Computed values

Fe3As (P63/mmc), (10-10) surface, 13.0 Å film
functional: PBEsol+SOC
work function φ: 4.61 eV

Hf₄ZnAlN₂ (P6̄m2), (112̄0)-oriented surface, d_slab = 6.4 Å
functional: DFT (PBEsol)
work function φ: 3.26 eV

Ir₃CuAl₃ (Cm)
functional: DFT (PBEsol)
cell volume per atom: 13.9 Å³ per atom

Rb₂PtH₄ (P4₂/mnm)
functional: hybrid DFT (HSE06)
calculated width of the largest electronic gap close to EF: 4.467 eV
calculated HOMO-LUMO gap: 4.467 eV

Y₂PtTe (R3m), (112̄0)-oriented surface, d_slab = 6.2 Å
functional: hybrid DFT (HSE06)
remark: doubtful: the gap is so narrow that the bands may be crossed or inverted
calculated Eg (direct): 0.143 eV

Ti₂GaN (P6₃/mmc), (101̄0)-oriented surface, d_slab = 7.7 Å
functional: DFT (r2SCAN)
DOS within ~0.2 eV of EF: 0.720 states/eV per atom

Y₂SbTe (P4/mmm), (110)-oriented surface, d_slab = 18.3 Å
functional: DFT (r2SCAN)
specific surface energy: 0.50 J m⁻²

MgBePbGeP₄ (I4̄)
functional: GLLB-SC
hole effective mass (harmonic mean over directions): 0.252 mₑ

RuPb₃O₆ (Cmc2₁), neutral interstitial H (Hᵢ), 40-atom supercell
functional: hybrid DFT (HSE06)
calculated width of the largest electronic gap close to EF: 0.915 eV
calculated HOMO-LUMO gap: 0.915 eV
total magnetic moment per cell: 7 μB
maximum local spin moment: 0.927 μB

Cd₄S₃Se (P4̄m2), Bi incorporated on the Cd sublattice (Bi_Cd) (next to 2 S and 2 Se), sublattice concentration 1/16
functional: hybrid DFT (HSE06)
calculated width of the largest electronic gap close to EF: 1.622 eV
calculated HOMO-LUMO gap: 0.000 eV

Sc₄SnSe₃ (Cmmm)
functional: DFT (PBEsol)
calculated band gap: 0.00 eV

Sc₃PdO (Cmcm)
functional: HSEsol
DOS within ~0.4 eV of EF: 0.561 states/eV per atom